First-principles data

HfVSSe3 (#156) by RPBE → net magnetic moment 0.17 μB/atom